First-principles data

SnHBr2⁺ formation from gas-phase SnHBr3 (e⁻ + SnHBr3 → SnHBr2⁺ + Br + 2e⁻) / B2GP-PLYP-D3(BJ)//ωB97X-D3(BJ) (remark: not checked against measurements) / E_th (thermochemical, 0 K) 11.07 eV